Calculated properties

compound & system & method & remark & result \\
\hline
amorphous InGaZnO$_4$ (a-InGaZnO$_4$) & 21 O atoms (those within 4 Å of the defect) at an O vacancy holding one H (charge -1; as H on metal; the missing O was bonded to 3 In and 1 Ga; nearest metals In at 1.6 Å, In at 1.8 Å, In at 2.2 Å, Zn at 3.5 Å and Ga at 3.6 Å) & r²SCAN & not checked against measurements; a learned potential made the glass; metals trap two of the electrons, and in HSE06 such forms are almost never as stable as charge +1; without the cell's charged background, about 0.2 eV higher per unit of positive charge & average defect-induced change in the initial-state O 1s binding energy of the same atoms -0.03 eV \\
non-crystalline In-Zn oxide of metal composition In:Zn = 1:3 & 21 non-hydroxyl O atoms (those within 4 Å of the defect) at an O vacancy holding two H (charge +2; as one H on metal and a hydroxyl; the missing O was bonded to 2 In and 2 Zn; nearest metals Zn at 1.8 Å, Zn at 2.3 Å, In at 2.5 Å, In at 2.6 Å and Zn at 2.8 Å) & r²SCAN & not checked against measurements; a learned potential made the glass; without the cell's charged background, about 0.2 eV higher per unit of positive charge & average defect-induced change in the initial-state O 1s binding energy of the same atoms 0.11 eV \\
non-crystalline In-Ga oxide of metal composition In:Ga = 1:1 & 13 O atoms (those within 4 Å of the defect) at interstitial H (charge -1; as H on metal; nearest metals Ga at 1.6 Å, Ga at 2.0 Å, Ga at 2.8 Å, In at 3.2 Å and In at 3.2 Å) & r²SCAN & not checked against measurements; a learned potential made the glass; usually not the lowest form at this charge; without the cell's charged background, about 0.2 eV higher per unit of positive charge & average defect-induced change in the initial-state O 1s binding energy of the same atoms -0.14 eV \\
Al$_2$O$_3$ layer on the (0001) surface of Al$_{0.25}$Ga$_{0.75}$N & model's 58 O atoms bonded to three Al in the amorphous Al2O3 in a stack & PBEsol on HSE06 geometries & atoms' shifts narrowly missed their lab check; one small model of the interface; the glass has partly ordered & avg. initial-state O 1s CLS vs. mean BE in the a-Al$_2$O$_3$ interior 0.16 eV; initial-state O 1s XPS shift (minimum, referenced to the average peak position inside the amorphous Al$_2$O$_3$ film) -0.69 eV; highest initial-state O 1s binding energy shift with respect to the average inside the a-Al$_2$O$_3$ 0.91 eV \\
amorphous In-Ga-Zn oxide (In:Ga:Zn = 1:3:2) & 11 non-hydroxyl O atoms (those within 4 Å of the defect) at interstitial H (charge -1; as a hydroxyl; nearest metals Ga at 2.4 Å, Zn at 2.6 Å, In at 2.9 Å, Zn at 3.0 Å and Zn at 3.0 Å) & r²SCAN & not checked against measurements; a learned potential made the glass; metals trap two of the electrons, and in HSE06 such forms are almost never as stable as charge +1; includes a lasting rearrangement of the glass; without the cell's charged background, about 0.2 eV higher per unit of positive charge & average defect-induced change in the initial-state O 1s binding energy of the same atoms -0.16 eV \\
amorphous HfO$_2$ sandwiched between two Pt(111) electrodes & model's 49 O atoms bonded to three Hf in the amorphous HfO2 in a stack & PBEsol on r²SCAN geometries & atoms' shifts narrowly missed their lab check; one small model of the interface; the stack has a lower, rebuilt form; the shift's zero is unsure by a few tenths of an eV & average initial-state O 1s core-level shift relative to the mean line in amorphous HfO$_2$ 3 to 5.5 Å from the metal -0.11 eV; lower end of the range of initial-state O 1s XPS shifts relative to the mean line 3 to 5.5 Å away from the metal in amorphous HfO$_2$ -0.56 eV; highest O 1s binding energy shift without final-state screening, with zero at the mean line in amorphous HfO$_2$ at a distance of 3 to 5.5 Å from the metal 0.42 eV \\
amorphous Al2O3 on amorphous InGa3Zn2O8 & model's 11 O atoms bonded to two Ga and one Zn in the amorphous InGa3Zn2O8 in a stack & PBEsol on HSE06 geometries & atoms' shifts narrowly missed their lab check; one small model of the interface & avg. initial-state O 1s CLS vs. mean BE in the a-InGa$_3$Zn$_2$O$_8$ interior -0.05 eV; initial-state O 1s XPS shift (minimum, referenced to the average peak position inside the amorphous InGa$_3$Zn$_2$O$_8$ film) -0.56 eV; highest initial-state O 1s binding energy shift with respect to the average inside the a-InGa$_3$Zn$_2$O$_8$ 0.77 eV \\
amorphous oxide with a metal composition of In:Ga:Zn = 2:3:1 & 18 non-hydroxyl O atoms (those within 4 Å of the defect) at an O vacancy holding two H (charge +2; as one H on metal and a hydroxyl; the missing O was bonded to 1 In and 2 Ga; nearest metals Ga at 2.0 Å, In at 2.0 Å, Ga at 2.5 Å, Zn at 3.5 Å and Ga at 3.5 Å) & r²SCAN & not checked against measurements; a learned potential made the glass; without the cell's charged background, about 0.2 eV higher per unit of positive charge & average defect-induced change in the initial-state O 1s binding energy of the same atoms 0.21 eV \\
amorphous In-Ga-Zn oxide (In:Ga:Zn = 1:1:2) & 90 O atoms, defect-free, quenched sample 1 & r²SCAN & not checked against measurements; a learned potential made the glass & mean O 1s core-level binding-energy shift in the initial-state approximation for the 6 sites coordinated by 2 Ga and 1 Zn, referenced to the mean of all O sites 0.03 eV; mean O 1s core-level binding-energy shift in the initial-state approximation for the 5 sites coordinated by 1 Ga and 2 Zn, referenced to the mean of all O sites -0.27 eV; mean O 1s core-level binding-energy shift in the initial-state approximation for the 4 sites coordinated by 1 Ga and 3 Zn, referenced to the mean of all O sites 0.30 eV; mean O 1s core-level binding-energy shift in the initial-state approximation for the 3 sites coordinated by 2 In and 1 Ga, referenced to the mean of all O sites -0.37 eV; average initial-state O 1s binding energy shift of the 7 atoms coordinated by 2 In, 1 Ga and 1 Zn relative to the overall O average 0.23 eV; mean O 1s core-level binding-energy shift in the initial-state approximation for the 3 sites coordinated by 2 In and 1 Zn, referenced to the mean of all O sites -0.54 eV \\
amorphous oxide with a metal composition of In:Ga:Zn = 2:1:3 & 11 non-hydroxyl O atoms (those within 4 Å of the defect) at interstitial H (charge -1; as a hydroxyl; nearest metals Zn at 2.4 Å, Zn at 2.6 Å, In at 2.7 Å, In at 2.7 Å and Zn at 2.8 Å) & r²SCAN & not checked against measurements; a learned potential made the glass; it may ionize in a larger cell; metals trap two of the electrons, and in HSE06 such forms are almost never as stable as charge +1; includes a lasting rearrangement of the glass; without the cell's charged background, about 0.2 eV higher per unit of positive charge & average defect-induced change in the initial-state O 1s binding energy of the same atoms -0.21 eV \\
amorphous In-Ga-Zn oxide (In:Ga:Zn = 1:1:4) & 12 O atoms (those within 4 Å of the defect) at an O vacancy (charge +2; the missing O was bonded to 1 In and 3 Zn; nearest metals In at 1.6 Å, Zn at 2.5 Å, Zn at 2.5 Å, Zn at 2.7 Å and Ga at 3.0 Å) & r²SCAN & not checked against measurements; a learned potential made the glass; without the cell's charged background, about 0.2 eV higher per unit of positive charge & average defect-induced change in the initial-state O 1s binding energy of the same atoms 0.18 eV \\
amorphous Ga-Zn oxide (Ga:Zn = 1:1) & 13 non-hydroxyl O atoms (those within 4 Å of the defect) at interstitial H (charge +1; as a hydroxyl; nearest metals Ga at 2.2 Å, Zn at 2.4 Å, Zn at 2.5 Å, Zn at 2.6 Å and Ga at 2.7 Å) & r²SCAN & not checked against measurements; a learned potential made the glass; without the cell's charged background, about 0.2 eV higher per unit of positive charge & average defect-induced change in the initial-state O 1s binding energy of the same atoms 0.12 eV \\
amorphous oxide with a metal composition of In:Ga:Zn = 5:1:6 & 11 O atoms (those within 4 Å of the defect) at an O vacancy (charge +2; the missing O was bonded to 2 In and 2 Zn; nearest metals Zn at 1.9 Å, In at 2.2 Å, In at 2.3 Å, Zn at 2.6 Å and Ga at 3.2 Å) & r²SCAN & not checked against measurements; a learned potential made the glass; without the cell's charged background, about 0.2 eV higher per unit of positive charge & average defect-induced change in the initial-state O 1s binding energy of the same atoms 0.05 eV \\
amorphous In-Ga-Zn oxide (In:Ga:Zn = 4:1:1) & 13 O atoms (those within 4 Å of the defect) at an O vacancy (charge 0; the missing O was bonded to 3 In and 1 Zn; nearest metals In at 1.7 Å, In at 2.1 Å, Zn at 2.3 Å, In at 2.4 Å and Zn at 3.3 Å) & r²SCAN & not checked against measurements; a learned potential made the glass; it may ionize in a larger cell & average defect-induced change in the initial-state O 1s binding energy of the same atoms 0.05 eV \\
amorphous In-Ga-Zn oxide (In:Ga:Zn = 5:1:3) & 12 O atoms (those within 4 Å of the defect) at an O vacancy (charge +2; the missing O was bonded to 2 In and 1 Zn; nearest metals Zn at 2.0 Å, In at 2.4 Å, In at 2.5 Å, In at 3.4 Å and In at 3.5 Å) & r²SCAN & not checked against measurements; a learned potential made the glass; without the cell's charged background, about 0.2 eV higher per unit of positive charge & average defect-induced change in the initial-state O 1s binding energy of the same atoms 0.09 eV \\
non-crystalline In-Ga oxide of metal composition In:Ga = 1:2 & 11 non-hydroxyl O atoms (those within 4 Å of the defect) at interstitial H (charge -1; as a hydroxyl; nearest metals In at 2.4 Å, In at 2.7 Å, In at 2.7 Å, In at 2.8 Å and In at 3.0 Å) & r²SCAN & not checked against measurements; a learned potential made the glass; it may ionize in a larger cell; metals trap two of the electrons, and in HSE06 such forms are almost never as stable as charge +1; includes a lasting rearrangement of the glass; without the cell's charged background, about 0.2 eV higher per unit of positive charge & average defect-induced change in the initial-state O 1s binding energy of the same atoms -0.10 eV \\
amorphous Ga$_2$O$_3$ (a-Ga$_2$O$_3$) & 13 O atoms (those within 4 Å of the defect) at an O vacancy (charge +2; the missing O was bonded to 3 Ga; nearest metals Ga at 2.2 Å, Ga at 2.4 Å, Ga at 2.7 Å, Ga at 3.4 Å and Ga at 3.5 Å) & r²SCAN & not checked against measurements; a learned potential made the glass; without the cell's charged background, about 0.2 eV higher per unit of positive charge & average defect-induced change in the initial-state O 1s binding energy of the same atoms 0.14 eV \\
a-HfO$_2$/a-In$_3$GaZn$_2$O$_8$ stack & model's 20 O atoms bonded to four Hf in the amorphous HfO2 in a stack & PBEsol on HSE06 geometries & atoms' shifts narrowly missed their lab check; one small model of the interface; includes this model's interface dipole & avg. initial-state O 1s CLS vs. mean BE in the a-In$_3$GaZn$_2$O$_8$ interior -0.14 eV; initial-state O 1s XPS shift (minimum, referenced to the average peak position inside the amorphous In$_3$GaZn$_2$O$_8$ film) -0.58 eV; highest initial-state O 1s binding energy shift with respect to the average inside the a-In$_3$GaZn$_2$O$_8$ 0.32 eV \\
amorphous oxide with a metal composition of In:Ga:Zn = 2:1:1 & 12 non-hydroxyl O atoms (those within 4 Å of the defect) at interstitial H (charge +1; as a hydroxyl; nearest metals Ga at 2.4 Å, In at 2.5 Å, Zn at 2.6 Å, In at 2.6 Å and Zn at 3.0 Å) & r²SCAN & not checked against measurements; a learned potential made the glass; without the cell's charged background, about 0.2 eV higher per unit of positive charge & average defect-induced change in the initial-state O 1s binding energy of the same atoms -0.05 eV \\
amorphous oxide with a metal composition of In:Ga:Zn = 10:1:1 & 10 non-hydroxyl O atoms (those within 4 Å of the defect) at interstitial H (charge -1; as a hydroxyl; nearest metals In at 2.4 Å, In at 2.5 Å, In at 2.6 Å, In at 2.9 Å and In at 3.1 Å) & r²SCAN & not checked against measurements; a learned potential made the glass; it may ionize in a larger cell; metals trap two of the electrons, and in HSE06 such forms are almost never as stable as charge +1; without the cell's charged background, about 0.2 eV higher per unit of positive charge & average defect-induced change in the initial-state O 1s binding energy of the same atoms -0.10 eV \\
film of HfO$_2$ on SiO$_2$-covered Si(001) & model's 3 O atoms bonded to one Hf and one Si in the amorphous HfO2 in a stack & PBEsol on HSE06 geometries & atoms' shifts narrowly missed their lab check; one small model of the interface; includes this model's interface dipole & mean O 1s core-electron binding energy (CEBE) shift in the initial-state picture, relative to the mean CEBE inside the amorphous SiO$_2$ atop the channel -0.54 eV; min. initial-state O 1s CLS w.r.t. the average BE within a-SiO$_2$ on the upper channel face -1.09 eV; initial-state shift of the oxygen 1s binding energy (highest value, relative to the mean inside the amorphous SiO$_2$ on the channel's upper face) -0.11 eV \\
amorphous In-Ga-Zn oxide (In:Ga:Zn = 1:3:6) & 10 non-hydroxyl O atoms (those within 4 Å of the defect) at interstitial H (charge -1; as a hydroxyl; nearest metals Ga at 2.3 Å, Zn at 2.4 Å, Zn at 2.5 Å, Zn at 2.6 Å and Zn at 2.6 Å) & r²SCAN & not checked against measurements; a learned potential made the glass; metals trap two of the electrons, and in HSE06 such forms are almost never as stable as charge +1; includes a lasting rearrangement of the glass; without the cell's charged background, about 0.2 eV higher per unit of positive charge & average defect-induced change in the initial-state O 1s binding energy of the same atoms -0.19 eV \\
amorphous oxide with a metal composition of In:Ga:Zn = 2:2:1 & 12 non-hydroxyl O atoms (those within 4 Å of the defect) at interstitial H (charge +1; as a hydroxyl; nearest metals Ga at 2.4 Å, Zn at 2.5 Å, Ga at 2.5 Å, Ga at 2.8 Å and In at 2.9 Å) & r²SCAN & not checked against measurements; a learned potential made the glass; includes a lasting rearrangement of the glass; without the cell's charged background, about 0.2 eV higher per unit of positive charge & average defect-induced change in the initial-state O 1s binding energy of the same atoms -0.10 eV \\
Mo(110)–amorphous Al$_2$O$_3$–Mo(110) junction with O added at an areal density of 6.2 nm⁻² & model's 81 O atoms bonded to three Al in the amorphous Al2O3 in a stack & PBEsol on r²SCAN geometries & atoms' shifts narrowly missed their lab check; one small model of the interface; the stack has a lower, rebuilt form; the shift's zero is unsure by a few tenths of an eV & average initial-state O 1s core-level shift relative to the mean line in amorphous Al$_2$O$_3$ 3 to 5.5 Å from the metal -0.12 eV; lower end of the range of initial-state O 1s XPS shifts relative to the mean line 3 to 5.5 Å away from the metal in amorphous Al$_2$O$_3$ -0.97 eV; highest O 1s binding energy shift without final-state screening, with zero at the mean line in amorphous Al$_2$O$_3$ at a distance of 3 to 5.5 Å from the metal 1.02 eV \\